First-principles data

NaNbO2F2 in P21/c by r2SCAN -> highest polar longitudinal frequency 933 cm-1
Mo2RhPt in Pmm2 by r2SCAN -> plasma energy (a) 7.0 eV, plasma energy (b) 6.0 eV, plasma energy (c) 4.8 eV
ordered Mg₀.₁₂₅Zn₀.₈₇₅O in P3m1 by r2SCAN -> strongest Raman line 99 cm-1, strongest Raman line percent of area 24, strongest Raman line efficiency 13 ×10⁻⁹ per cm per sr, total Raman efficiency 56 ×10⁻⁹ per cm per sr, mean electronic permittivity 4.05
cryolite-type sodium hexafluorochromate(III) by r²SCAN+U -> rms displacement along one axis at 298 K (Na) 0.126 Å, rms displacement along one axis at 298 K (Cr) 0.083 Å, rms displacement along one axis at 298 K (F) 0.127 Å
Ca3Ga3TaSi2O14 in P321, electrons by r²SCAN+SOC -> Seebeck coefficient at 600 K (doping 1e+18 per cm³) -611 μV/K, Seebeck coefficient at 600 K (doping 1e+19 per cm³) -414 μV/K, Seebeck coefficient at 600 K (doping 1e+20 per cm³) -228 μV/K, Seebeck coefficient at 600 K (doping 1e+21 per cm³) -80 μV/K
MgOs3B4 in Cmcm by HSE06+SOC -> undoped carriers of each sign (300 K) 6.2e+21 per cm³, undoped carriers of each sign (600 K) 6.2e+21 per cm³, undoped carriers of each sign (900 K) 6.2e+21 per cm³
SrCaGa4O8 in Imm2, holes by HSE06+SOC -> Seebeck coefficient at 900 K (doping 1e+18 per cm³) 844 μV/K, Seebeck coefficient at 900 K (doping 1e+19 per cm³) 646 μV/K, Seebeck coefficient at 900 K (doping 1e+20 per cm³) 448 μV/K, Seebeck coefficient at 900 K (doping 1e+21 per cm³) 253 μV/K
Na₂UTeO₇ in Ama2, holes in the valence band by HSE06+SOC (remark: The holes are so heavy that they may hop rather than move in bands, which the calculation assumes) -> highest power factor over relaxation time (300 K) 7.9 ×10¹⁰ W/(m K² s), highest power factor over relaxation time (600 K) 8.8 ×10¹⁰ W/(m K² s), highest power factor over relaxation time (900 K) 7.9 ×10¹⁰ W/(m K² s)
SrPdVO₅ in P-1, calculated at 300 K by r2SCAN -> lattice thermal conductivity (a) 3.5 W/(m K), lattice thermal conductivity (b) 3.6 W/(m K), lattice thermal conductivity (c) 5.2 W/(m K)
α-niobium subcarbide in Pnma by r2SCAN -> percent change of axes for 1 percent of volume (a) 0.32, percent change of axes for 1 percent of volume (b) 0.34, percent change of axes for 1 percent of volume (c) 0.34
Ag₂BeSnS₄ in I-4, calculated at 300 K by r2SCAN -> lattice thermal conductivity 0.99 W/(m K), isotopically pure lattice thermal conductivity 1.0 W/(m K), lattice thermal conductivity in 100 nm grains 0.75 W/(m K), lattice thermal diffusivity 0.58 mm²/s, isochoric heat capacity 1.73 MJ/(m³ K), heat capacity weighted anharmonic linewidth percent of frequency 3.3
Ca₂NiF₆ in P4₂/mnm by r²SCAN+U -> volume 14.1 Å³ per atom
PdN2F3 in C2/m by r²SCAN+rVV10 and HSE06 -> electronic permittivity 3.30, ionic permittivity 0.95, refractive index 1.82, birefringence 0.592, reflectance below the gap 0.084, electronic polarisability 8.96 Å³ per formula unit
inverse perovskite Tb₃InN by r2SCAN -> rms displacement along one axis at 298 K (Tb) 0.078 Å, rms displacement along one axis at 298 K (In) 0.083 Å, rms displacement along one axis at 298 K (N) 0.073 Å
SrZnOS (strontium zinc oxysulfide) in Cmc2₁ by r2SCAN -> largest shear thickness coupling k2 5.9 %, largest clamped film e31f 0.51 C/m², largest harvesting figure 3.0 GPa
14H-silicon carbide by r2SCAN -> strongest Raman line 791 cm-1, strongest Raman line percent of area 32, strongest Raman line efficiency 47 ×10⁻⁹ per cm per sr, total Raman efficiency 150 ×10⁻⁹ per cm per sr, mean electronic permittivity 6.60; vs expt.: SiC (3C, F-43m): electronic permittivity 6.52
Zr3NiO in Cmcm by r2SCAN -> resistivity at 300 K (a) 50 μΩ cm, resistivity at 300 K (b) 88 μΩ cm, resistivity at 300 K (c) 79 μΩ cm
CuC₃N₃H₄Br in P-1, free carriers (electrons) by HSE06+SOC -> highest power factor over relaxation time (300 K) 13 ×10¹⁰ W/(m K² s), highest power factor over relaxation time (600 K) 17 ×10¹⁰ W/(m K² s), highest power factor over relaxation time (900 K) 18 ×10¹⁰ W/(m K² s)
CoVO₄ in Cmcm, calculated at 600 K by r²SCAN+U -> lattice thermal conductivity (a) 15 W/(m K), lattice thermal conductivity (b) 14 W/(m K), lattice thermal conductivity (c) 17 W/(m K)
BaB2S4 in Cc by r2SCAN -> largest longitudinal e 0.38 C/m², largest longitudinal d 22.9 pC/N, largest shear d 30.2 pC/N, size of hydrostatic d 7.8 pC/N, largest longitudinal g 269 mV m/N, largest thickness coupling k2 5.3 %
AgIn3P2Te2 in P-4m2, at 300 K by r²SCAN+rVV10 -> median free path (heat carriers) 14 nm, median speed (heat carriers) 1.4 km/s, median lifetime (heat carriers) 11 ps
RhSiTe in P2₁/c by HSE06+SOC -> undoped conductivity over relaxation time (600 K) 0.00094 ×10¹⁸ per Ω m s, undoped conductivity over relaxation time (900 K) 0.044 ×10¹⁸ per Ω m s
ZnPdO₃ in R-3, calculated at 600 K by r2SCAN -> frequency below which heat is carried (50%) 66 cm-1, frequency below which heat is carried (90%) 184 cm-1
Tl2CdSnS4 in I-42m, at 300 K by r²SCAN+rVV10 -> median speed (heat carriers along the best direction) 2.4 km/s, median lifetime (heat carriers along the best direction) 1.6 ps
ZnPtTeO6 in P42nm by r2SCAN -> largest shear thickness coupling k2 0.4 %, largest clamped film e31f 0.29 C/m², largest harvesting figure 0.79 GPa
Ba₃In₂As₄ in C2/c, calculated at 600 K by r²SCAN+rVV10 -> lattice thermal conductivity 0.61 W/(m K), isotopically pure lattice thermal conductivity 0.61 W/(m K), lattice thermal conductivity in 100 nm grains 0.52 W/(m K), lattice thermal diffusivity 0.47 mm²/s, isochoric heat capacity 1.28 MJ/(m³ K), heat capacity weighted anharmonic linewidth percent of frequency 5.0
polar orthorhombic zirconium dioxide by r2SCAN -> spontaneous polarisation 51.5 μC/cm², switching barrier upper bound 19.4 meV/atom, polar well depth upper bound 9.9 meV/atom, ideal switching field upper bound 18.8 MV/cm, non-polar reference's energy above the crystal 9.9 meV/atom
Ca₂AlTiSi₂O₉F in P1, calculated at 300 K by r2SCAN -> frequency below which heat is carried in 100 nm grains (50%) 134 cm-1, frequency below which heat is carried in 100 nm grains (90%) 363 cm-1
ordered Ba₀.₈₇₅Sr₀.₁₂₅TiO₃ in I4mm by r2SCAN -> nearest neighbours (Ti–O) 1.82 Å, nearest neighbours (Sr–O) 2.70 Å, nearest neighbours (Ba–O) 2.77 Å
Na₂GeO₃ (sodium germanate) in Cmc2₁, holes in the valence band by r²SCAN+SOC -> highest power factor over relaxation time (300 K) 20 ×10¹⁰ W/(m K² s), highest power factor over relaxation time (600 K) 22 ×10¹⁰ W/(m K² s), highest power factor over relaxation time (900 K) 19 ×10¹⁰ W/(m K² s)
gamma-lithium beryllium silicate, calculated at 300 K by r2SCAN -> lattice thermal conductivity within one 100 nm grain (a) 7.3 W/(m K), lattice thermal conductivity within one 100 nm grain (b) 7.6 W/(m K), lattice thermal conductivity within one 100 nm grain (c) 11 W/(m K)
Sr2Al2GeO7 in P21, at 600 K by r2SCAN -> lattice thermal conductivity 2.0 W/(m K), isotopically pure lattice thermal conductivity 2.0 W/(m K), lattice thermal conductivity in 100 nm grains 1.6 W/(m K), lattice thermal diffusivity 0.74 mm²/s, isochoric heat capacity 2.69 MJ/(m³ K), heat capacity weighted anharmonic linewidth percent of frequency 4.3